Computed values

Compound & Symmetry & Theory & Formation energy [eV/atom] \\
\hline
La$_{4}$B$_{2}$O$_{2}$N$_{3}$ & Cm & SevenNet-l3i5 (machine-learned potential) & -1.9 \\